Calculated properties

rVV10 predicts that V5CrFe4 (space group No. 123) has an orbital magnetic moment of the most magnetic element of 0.016 μB, a VRH Poisson's ratio of 0.342, an aggregate compressional wave velocity VP of 6.597 km s⁻¹, a S-wave velocity of the polycrystalline material of 3.229 km s⁻¹ and a ΘD (elastic) of 470.2 K.

LDA predicts that Heusler MnFe2Si ((001) biaxial strain, ε = -1%) has an orbital magnetic moment of the most magnetic element of 0.015 μB, a strain energy of 0.384 meV per atom and a ⟨σ∥⟩ (tension positive) of -1.097 GPa.

r²SCAN predicts that MnRu2PtNi4 (space group No. 123) (lattice fixed to that of MnFe2PtNi4) (remark: doubtful) has an orbital magnetic moment of the most magnetic element of 0.024 μB.

LDA predicts that Rh2CoGe (space group No. 139) (lattice fixed to that of Rh2CoSn) has an orbital magnetic moment of the most magnetic element of 0.125 μB.

GGA-PBEsol gives NiPd2Co (space group No. 139) an orbital magnetic moment of the most magnetic element of 0.108 μB, a Hill shear modulus of 94.80 GPa, an isotropic Young's modulus in the Voigt–Reuss–Hill (VRH) scheme of 247.5 GPa, a C11 of 294.3 GPa, a C12 of 164.4 GPa and a C13 of 176.9 GPa.

GGA-PBEsol predicts that MnPdNiGa (space group No. 119) has an orbital magnetic moment of the most magnetic element of 0.025 μB.

LDA predicts that Ni2FeCo (space group No. 119) has an orbital magnetic moment of the most magnetic element of 0.055 μB.

LDA predicts that VCo (space group No. 221) (+1.5% uniaxial deformation along [111]) has an orbital magnetic moment of the most magnetic element of 0.032 μB, a strain energy of 1.939 meV per atom and a uniaxial tensile stress (negative in compression) of 3.686 GPa.

WC predicts that TaMnIrNi (space group No. 47) (lattice fixed to that of VMnIrNi) has an orbital magnetic moment of the most magnetic element of 0.024 μB.

LDA gives FeAu2Ga (space group No. 225) (remark: not the ground state) an orbital magnetic moment of the most magnetic element of 0.088 μB.

GGA-PBEsol predicts that CoPd2 (space group No. 71) ((001) biaxial strain, ε = +2.25%) has an orbital magnetic moment of the most magnetic element of 0.108 μB and a ⟨σ∥⟩ (tension positive) of 7.062 GPa.

GGA-PBEsol gives CrRh3 (space group No. 221) ((001) biaxial strain, ε = +1%) an orbital magnetic moment of the most magnetic element of -0.002 μB, a strain energy of 3.632 meV per atom and a ⟨σ∥⟩ (tension positive) of 4.512 GPa.

GGA-PBEsol gives MnPd5Si (space group No. 123) an orbital magnetic moment of the most magnetic element of 0.013 μB, a VRH Poisson's ratio of 0.328, an aggregate compressional wave velocity VP of 5.258 km s⁻¹, a S-wave velocity of the polycrystalline material of 2.661 km s⁻¹ and a ΘD (elastic) of 363.4 K.

GGA-PBEsol predicts that Fe3B2 (space group P4/mbm) has an orbital magnetic moment of the most magnetic element of 0.036 μB, a VRH Poisson's ratio of 0.273, an aggregate compressional wave velocity VP of 7.689 km s⁻¹, a S-wave velocity of the polycrystalline material of 4.297 km s⁻¹ and a ΘD (elastic) of 701.3 K.

r²SCAN predicts that Mn3Sn (space group No. 194) (P = 2 GPa) (remark: doubtful) has an orbital magnetic moment of the most magnetic element of 0.007 μB.

GGA-PBEsol gives FeNi (space group No. 166) an orbital magnetic moment of the most magnetic element of 0.069 μB.

GGA-PBEsol gives L12 AlCo3 ((001) biaxial strain, ε = +1.5%) an orbital magnetic moment of the most magnetic element of 0.084 μB, a strain energy of 0.758 meV per atom and a ⟨σ∥⟩ (tension positive) of 0.519 GPa.

WC gives CoNi2Pd (space group No. 123) an orbital magnetic moment of the most magnetic element of 0.091 μB.

GGA-PBEsol gives LaCo (space group P63/mmc) (+0.5% biaxial strain in the (0001) plane) an orbital magnetic moment of the most magnetic element of 0.028 μB, a strain energy of 0.311 meV per atom and a ⟨σ∥⟩ (tension positive) of 0.639 GPa.

LDA predicts that FeNiCu2 (space group No. 99) has an orbital magnetic moment of the most magnetic element of 0.075 μB.

GGA-PBEsol gives TiTaFeCo (space group No. 216) ((001) biaxial strain, ε = -1%) an orbital magnetic moment of the most magnetic element of 0.055 μB, a strain energy of 2.974 meV per atom and a ⟨σ∥⟩ (tension positive) of -3.204 GPa.

LDA gives B2 CoFe ((110) biaxial strain, ε = +4.5%) an orbital magnetic moment of the most magnetic element of 0.055 μB, a strain energy of 50.46 meV per atom and a ⟨σ∥⟩ (tension positive) of 15.52 GPa.

LDA gives VMnIrNi (space group No. 47) an orbital magnetic moment of the most magnetic element of 0.003 μB, a VRH Poisson's ratio of 0.260, an aggregate compressional wave velocity VP of 6.237 km s⁻¹, a S-wave velocity of the polycrystalline material of 3.552 km s⁻¹ and a ΘD (elastic) of 519.1 K.

r²SCAN predicts that HfFe4Al8 (space group I4/mmm) (at 5 GPa) (remark: doubtful) has an orbital magnetic moment of the most magnetic element of 0.047 μB.

LDA predicts that MnCo2Ge (space group No. 225) has an orbital magnetic moment of the most magnetic element of 0.018 μB.

LDA predicts that iron monoboride (space group No. 63) (+0.5% uniaxial deformation along [010]) has an orbital magnetic moment of the most magnetic element of 0.043 μB.

r²SCAN gives VMnAl2 (space group No. 123) ((001) biaxial strain, ε = +1.5%) (remark: doubtful) an orbital magnetic moment of the most magnetic element of 0.018 μB, a strain energy of 4.856 meV per atom and a ⟨σ∥⟩ (tension positive) of 3.385 GPa.

N12 predicts that FePt2Ag (space group P4/mmm) has an orbital magnetic moment of the most magnetic element of 0.058 μB.

LDA predicts that full-Heusler ZrCo2Ga has an orbital magnetic moment of the most magnetic element of 0.014 μB.

GGA-PBEsol predicts that RaCrS2 (space group No. 129) has an orbital magnetic moment of the most magnetic element of -0.022 μB, a VRH Poisson's ratio of 0.277, an aggregate compressional wave velocity VP of 4.041 km s⁻¹, a S-wave velocity of the polycrystalline material of 2.245 km s⁻¹ and a ΘD (elastic) of 257.9 K.

GGA-PBEsol predicts that NiAs-type chromium monotelluride has an orbital magnetic moment of the most magnetic element of 0.008 μB.

LDA gives FeCu (space group No. 123) an orbital magnetic moment of the most magnetic element of 0.069 μB.